First-principles data

According to r2SCAN, rhombohedral ZnPtF₆ in No. 148 has a position of the strongest Raman peak of 618 cm⁻¹, a strongest Raman peak area as % of total spectral area of 50, a Raman efficiency dS/dΩ of the most intense line of 630 ×10⁻⁹ per cm per sr, a total Raman scattering efficiency of 1200 ×10⁻⁹ per cm per sr and a mean ε∞ of 3.02.

Experiment gives CeOCl (P4/nmm) a density of 5.5 g/cm³ (tetragonal). At the r2SCAN+U level, CeOCl in P4/nmm shows a ρ_calc of 5.55 g/cm³.